Simulation summary

1. potassium ad-atom on a free-standing InSe sheet one layer thick: rev-vdW-DF2 (remark: depends on the cell's size; not checked against measurements) binding energy of the free neutral atom to the sheet (positive if bound) 2.10 eV
2. gas-phase reaction PCl2(NEt2) → PCl2 + NEt2: a collision-limit estimate on CCSD(T)//PBE0-D3(BJ) (remark: not checked against measurements) log10 of an upper bound on the high-pressure rate constant in s⁻¹ (200 °C) -13.8, log10 of an upper bound on the high-pressure rate constant in s⁻¹ (300 °C) -8.0, log10 of an upper bound on the high-pressure rate constant in s⁻¹ (400 °C) -3.9
3. WAl5 (space group No. 182), W_Al, site of multiplicity 6 and symmetry .2.: PBEsol + dilute-defect thermodynamics (remark: not checked against measurements) effective (Arrhenius) formation energy at 300 °C (stoichiometric crystal) 1.93 eV, effective (Arrhenius) formation energy at 300 °C (0.2 at.% excess Al) 3.40 eV, effective (Arrhenius) formation energy at 300 °C (0.2 at.% excess W) 0.39 eV
4. amorphous In2O3, O atom (neighbours In at 2.15 Å (which has 5 O), In at 2.15 Å (5 O), In at 2.18 Å (5 O), In at 2.41 Å (5 O)), defect-free, quenched sample 2, 1 eV broadening, energy scale calibrated to ZnO's measured peak: LAK with a full core hole on r²SCAN geometries (remark: such values missed their lab check; a learned potential made the glass) onset of the O K-edge absorption (where the cross-section reaches 0.25 Mb) 531.18 eV, centroid of the O K-edge absorption (over 528 to 548 eV) 538.52 eV, peak energy of the O K-edge absorption (1st of 3 peaks) 532.8 eV, peak energy of the O K-edge absorption (2nd of 3 peaks) 537.9 eV, peak energy of the O K-edge absorption (3rd of 3 peaks) 544.4 eV
5. PbPdLa (space group No. 189), r2SCAN structure: r²SCAN + spin-orbit coupling + Boltzmann transport with a constant mean free path (remark: not checked against measurements) transverse orbital magnetoresistance Δρ/ρ (averaged over three axes, with field times mean free path at 100 T nm) 0.95 %, transverse orbital magnetoresistance Δρ/ρ (averaged over three axes, with field times mean free path at 1000 T nm) 46 %, longitudinal orbital magnetoresistance Δρ/ρ (averaged over three axes, with field times mean free path at 100 T nm) 0.18 %, longitudinal orbital magnetoresistance Δρ/ρ (averaged over three axes, with field times mean free path at 1000 T nm) 3.6 %
6. the reaction CH3CH2CH3* → CH3CH2CH2* + H* on Si-terminated C54-TiSi2(111): r²SCAN+rVV10//rev-vdW-DF2 (remark: the same calculation in rev-vdW-DF2 missed its lab check) activation barrier from the adsorbed reactant 1.47 eV, energy of the transition state relative to the gas-phase reactant 1.18 eV
7. the gas-phase dissociative ionization e⁻ + MoFCl2 → MoCl2⁺ + F + 2 e⁻: PBE0-D3(BJ)//ωB97X-D3(BJ) (remark: not checked against measurements) thermochemical threshold energy at 0 K 13.75 eV
8. antipolar orthorhombic Pbca HfO2 with a tin cation fraction of 25%, stress-free, one quasi-random Hf24Sn8O64 cell: PBEsol (remark: not checked against measurements) shortest edge of the pseudocubic cell 4.997 Å, middle edge of the pseudocubic cell 5.054 Å, longest edge of the pseudocubic cell 5.214 Å
9. gaseous W(CO)2(NH3)⁻, doublet, anion of: amminedicarbonyltungsten: B2GP-PLYP-D3(BJ)//ωB97X-D3(BJ) electronic energy of the quartet relative to the doublet 0.37 eV
10. HF on GaN(10-10) where each outermost Ga holds one NH2 and each outermost N holds one H, coverage 1.01 per nm², reacted: split into F (unbound) and H (on N), 1 F-H bond opened: RPBE-D3//r²SCAN+rVV10 (remark: not checked against measurements; other products may be lower) reactive adsorption energy from the gas (negative if exothermic) -1.04 eV
11. ditungsten carbide (space group No. 162), solute Ti atoms, rich limits set by the pure elements or spontaneous vacancies, ignoring other compounds: optB86b-vdW on r²SCAN geometries (remark: not checked against measurements) equilibrium activation energy of diffusion as an interstitial, from its most stable site (W-rich) 7.16 eV, equilibrium activation energy of diffusion as an interstitial, from its most stable site (C-rich) 7.24 eV
12. hydroxylated monoclinic ZrO2(-111) with 4.5 bridging OH nm⁻², reaction O-H* + Hf(NEtMe)4 → O-Hf(NEtMe)3* + HNEtMe (Hf(NEtMe)4 = tetrakis(ethylmethylamido)hafnium), 1.33 nm² cell, gas at 10 Pa: transition-state theory on HSE06-D3(BJ)//r²SCAN+rVV10 (remark: r2SCAN+rVV10 missed its lab check on sticking probabilities; includes a rearrangement of the surface; with estimated vibrations) log10 of the rate constant of the reaction from the adsorbed state in s⁻¹ (250 °C) 11.3
13. CsCl-type ruthenium aluminide, averaged over orientations, single crystal with fully diffuse surfaces: r²SCAN + a Boltzmann size-effect model (remark: not checked against measurements; its bulk resistivity comes from a calculation that missed its lab check) square-wire resistivity at 295 K (5 nm wide) 18.1 μΩ cm, square-wire resistivity at 295 K (10 nm wide) 12.3 μΩ cm, square-wire resistivity at 295 K (20 nm wide) 9.34 μΩ cm, square-wire resistivity at 295 K (50 nm wide) 7.67 μΩ cm
14. β-silicon nitride (space group No. 176), As_Si: r2SCAN (remark: this charge state isn't settled) Bader charge of the As atom (defect charge -5) -0.65 e
15. elementary step cyclo[C(CHCH)CHCHCHCH]* + O* -> cyclo[C(CHC)CHCHCHCH]* + OH* on the Ru(0001) surface: r²SCAN+rVV10//rev-vdW-DF2 (remark: not checked against measurements) reaction energy (each species adsorbed separately) 0.52 eV
16. HfF4(100), ligand transfer F* + Al(CH3)3 → CH3* + AlF(CH3)2, which hands CH3 to a top Hf atom (originally bonded to 6 F), 1.52 nm² cell: r²SCAN+rVV10 (remark: this method missed its lab check on barriers; a higher saddle may lie on the way) activation barrier (from the adsorbed state) 0.18 eV, transition-state energy (relative to the separated reactants) -1.33 eV, reverse barrier (from the adsorbed products) 0.45 eV, overall barrier (largest rise from any state to a later one, desorption included) 1.96 eV
17. amorphous In-Ga-Zn oxide (In:Ga:Zn = 10:1:1), O atom (bonded to 4 In at 2.13 to 2.25 Å), defect-free, quenched sample 1: LAK on r²SCAN geometries (remark: such values missed their lab check; a learned potential made the glass; the sign means little, as η is near 1) quadrupole coupling C_Q of ¹⁷O 2.40 MHz
18. rutile titanium dioxide (space group No. 136), H_i, charge 0, spin 1/2, about C1 symmetry, nucleus: Ti with 6 O at 1.88 to 2.02 Å, 2.83 Å from the atom with the most spin: HSE06 (remark: hardly checked against measurements for such a metal; much of the isotropic part may be the PAW potential's error; the orbital term is left out, and may be large) isotropic ⁴⁷Ti hyperfine coupling a 2.90 MHz
19. aqueous conversion of [Ce(HO2)(OH)(H2O)5]⁺ (distorted dodecahedral, doublet, ligand bound by 1 O and 1 OH, protonated at coordinated O) to [Ce(HO2)(OH)(H2O)3]⁺ (trigonal prismatic, doublet, ligand bound by 1 O and 1 OH, protonated at coordinated O), balanced by liquid water; ligand, in any protonation state: peroxide: r²SCAN-D4/SMD//B3LYP-D4 with no outer waters (remark: not checked against measurements; Ce's f orbital was held fixed, which can move it by several kJ/mol) standard Gibbs energy change at 25 °C 4.8 kJ/mol
20. Σ67 STGB in fcc Cu (GB plane (972), rotation axis [-111]): PBEsol (remark: the same calculation in r2SCAN missed its lab check) grain boundary energy 0.940 J/m²
21. the gas-phase dissociation CoO(OH) → CoO + OH: B2GP-PLYP-D3(BJ)//ωB97X-D3(BJ) (remark: not checked against measurements; spin-contaminated) bond dissociation energy at 0 K 4.57 eV
22. H-capped silicon (100)-(2×1) surface, one H on each atom of the dimers, reaction GeCl4 → GeCl3* + Cl* (opening one of the surface's Si-Si bonds), 1.18 nm² cell, gas at 10 Pa: transition-state theory on ωB97M-V//r²SCAN+rVV10 (remark: r2SCAN+rVV10 missed its lab check on sticking probabilities; from a constrained structure, not a true saddle; with estimated vibrations) log10 of the net rate per site in s⁻¹, ignoring competing reactions (150 °C) -17.1, log10 of the net rate per site in s⁻¹, ignoring competing reactions (250 °C) -13.7, log10 of the net rate per site in s⁻¹, ignoring competing reactions (350 °C) -11.4, log10 of the net rate per site in s⁻¹, ignoring competing reactions (450 °C) -9.7
23. 4H-silicon carbide, O_i-O_i pair, in its lowest form at each charge: HSE06 (remark: not checked against measurements) lowest principal value of the elastic dipole (positive if it expands the crystal) (charge 0) 17.1 eV, middle principal value of the elastic dipole (positive if it expands the crystal) (charge 0) 17.1 eV, highest principal value of the elastic dipole (positive if it expands the crystal) (charge 0) 35.9 eV
24. a shorted capacitor of polar (Pca21) Hf0.5Zr0.5O2 (001) between Cu(110) electrodes, 8 cation planes thick, ordered alloy, fcc Cu strained to fit the film, abrupt single-domain model, polarization counted from cubic fluorite: PBEsol with a finer k-mesh on r²SCAN+rVV10 geometries (remark: the same calculation in r2SCAN+rVV10 missed its lab check; includes any change in the interface's bonding) change in the electron barrier on polarization switching (pointing away from the electrode minus toward it) -0.10 eV